Simulation summary

Within PBEsol, Zr2CaBaO6 [Amm2] is found to have an average volume per atom of 14.3 Å³/atom.